Within r2SCAN+D4, SbSeBr in Pnma is found to have a bulk elastic modulus of 19 GPa.